Within r²SCAN, Mn on Cd's site at the I2 stacking fault on (0001) in CdS in P63mc (charge 0) is found to have a m_Mn at the fault-plane nearest site of 4.50 μB and a m_Mn away from the fault (bulk-like site) of 4.50 μB.
The manganese impurity atom on the (100) facet of Cu (copper) in Fm-3m ((9 -1 1) vicinal slab, no reconstruction, steps ∥ [011], terraces 11.4 Å across, 1 Mn/7.6 Å of step, Mn-for-Cu substitution in the surface layer at mid-terrace) was studied in PBEsol, where its Mn magnetic moment equals 4.0 μB.
Interstitial Mn (Mn_i) diffusion in HfN (hafnium mononitride) in Fm-3m was studied in RPBE on r2SCAN geometries, where its μ(Mn) at the transition state equals 1.16 μB.
The solute Mn on the (110) surface of Mo in Im-3m (unreconstructed, with the step along [1-11], on the vicinal (5 4 -1) surface with terraces 11.5 Å wide, one Mn per 8.1 Å of step, with Mn attached to the step as an adatom) was studied in RPBE on rescaled PBEsol geometries, where its Mn magnetic moment equals 3.6 μB.
Mn on Al's site at the prismatic stacking fault on (11-20) in AlN in P63mc (with a shift of 1/2[1-101], charge -1) was studied in r²SCAN, where its m_Mn at the fault-plane nearest site equals 4.29 μB and its m_Mn away from the fault (bulk-like site) equals 4.26 μB.
Within PBEsol on r2SCAN geometries, interstitial Mn (Mn_i) diffusion in Mo2N (dimolybdenum nitride) in I41/amd is found to have a μ(Mn) at the transition state of 0.0 μB.
Mn substituting for Ga at an IDB*-type inversion domain boundary on (10-10) in GaN (gallium(III) nitride) in P63mc (in the q = -1 charge state) was studied in r²SCAN, where its m_Mn at the fault-plane nearest site equals 4.32 μB and its m_Mn away from the fault (bulk-like site) equals 4.31 μB.
The Mn-F pair (Mn on Al's site and F off-centre on a vacant Al site) in Al in Fm-3m (108-site supercell, 4.40 Å apart, on lattice sites 4.88 Å apart, sharing 1 host neighbour, F beside 3 Al) was studied in r²SCAN, where its Mn magnetic moment equals 3.29 μB and its F magnetic moment equals 0.00 μB.